Simulation summary

## Co2Pt5Ni3Si5 in R3m
PET-OMat-S (machine-learned potential) results
remark: without LO-TO splitting
highest-frequency Γ mode without LO–TO splitting: 381 cm-1

## ZrPd5In in P4/mmm
DFT-PBEsol results
remark: without LO-TO splitting
highest-frequency Γ mode without LO–TO splitting: 215 cm-1

## Cs2HfClBr5 in I4mm
PET-MAD-S 1.6 (machine-learned potential) results
remark: without LO-TO splitting
highest-frequency Γ mode without LO–TO splitting: 289 cm-1

## C8H6I4 in P-1, at 4.5 GPa
PET-OMAD-S+D3(BJ) (machine-learned potential) results
remark: without LO-TO splitting
highest-frequency Γ mode without LO–TO splitting: 3069 cm-1

## Mn2Fe5Pd3 in P2/m
MACE-MPA-0 (machine-learned potential) results
remark: without LO-TO splitting
highest-frequency Γ mode without LO–TO splitting: 246 cm-1

## Ta5C4N in R-3m
PET-OMat-S (machine-learned potential) results
remark: without LO-TO splitting
highest-frequency Γ mode without LO–TO splitting: 644 cm-1

## Al5GaPN2Sb3 in Cm
SevenNet-0 (machine-learned potential) results
remark: without LO-TO splitting
highest-frequency Γ mode without LO–TO splitting: 593 cm-1

## SrPbH6 in R-3
PET-MAD-S 1.6 (machine-learned potential) results
remark: without LO-TO splitting
highest-frequency Γ mode without LO–TO splitting: 1326 cm-1